{"compound": "CdAl4As2P2S", "space_group": "Pm", "method": "MS0", "hole mass (harmonic mean over directions) [m_e]": 0.405, "median energy of the optical transitions [eV]": 5.441}
{"compound": "(100)-oriented TlHBr2 surface", "space_group": "I4/mcm, no. 140", "system": "7.3 Å film", "method": "HISS", "ionization potential [eV]": 6.94}